MgZnO2 (R3m), (11-20) surface, 4.8 Å film
functional: AM05
E_vac − E_VBM: 5.26 eV

B1 CdSe, (110) surface plane, 8.0 Å thick film
functional: RPBE
E_vac − E_VBM: 4.87 eV
lab value: CdSe (wurtzite, P63mc): ionisation energy = 6.62 eV ((110) face, photothreshold)

WSeTe, neutral Se-on-Te antisite in a sheet, +1.2% in-plane biaxial strain, 36-atom supercell
functional: r²SCAN+rVV10
remark: doubtful
E_vac − E_VBM: 5.55 eV

WMo3SSe7 (Cm), ultrathin sheet, 2-layer-thick film
functional: PBE+D3(BJ)
remark: doubtful
E_vac − E_VBM: 5.13 eV

2H-WTe2 (P63/mmc), ultrathin sheet, 4-layer-thick film
functional: LDA
E_vac − E_VBM: 4.88 eV

magnesium tin oxide MgSn3O4 (I4mm), ultrathin sheet, 2-layer-thick film
functional: HSE06@PBE
remark: doubtful
E_vac − E_VBM: 4.67 eV

brookite TiO2 (Pbca), (010) surface plane, 9.2 Å thick film
functional: PBE
E_vac − E_VBM: 7.98 eV
lab value: TiO2 (anatase, I41/amd): ionisation energy = 7.3 eV (valence band maximum relative to vacuum)

yttrium niobium oxide YNbO4 (P2/c), (001) surface plane, 10.5 Å thick film
functional: HSE06@PBE
E_vac − E_VBM: 8.40 eV

CuCl (P42/ncm), sheet, 1 layer
functional: LDA
E_vac − E_VBM: 6.12 eV

Al8Te4Se3S, ultrathin sheet
functional: PBEsol
remark: doubtful
E_vac − E_VBM: 5.12 eV

r-BN (R3m), sheet, 2 layers
functional: vdW-DF2
remark: doubtful
E_vac − E_VBM: 5.98 eV

beta-TaNO, (010) surface plane, 10.1 Å thick film
functional: PW91
E_vac − E_VBM: 3.30 eV